Simulation summary

hexagonal lanthanum oxide, C at the La position (C(La)), charge +3, spin 1, about C1 symmetry, nucleus: La with 7 O at 2.32 to 2.70 Å, 2.7 Å from the atom with the most spin by HSE (remark: a lower, rearranged state exists; not fully relaxed; the isotropic part lacks core polarization) → eigenvalue of the ¹³⁹La hyperfine interaction tensor with the smallest absolute value -17.2 MHz, intermediate-magnitude principal value of the ¹³⁹La hyperfine tensor -17.2 MHz, largest-magnitude principal value of the ¹³⁹La hyperfine tensor 23.4 MHz